Al2Ga5Zn4 (C2/m) / r2SCAN meta-GGA / Al 3p electron count per atom (filled states): 2.5 / occupied Al 3p band centre relative to E_F: -4.29 eV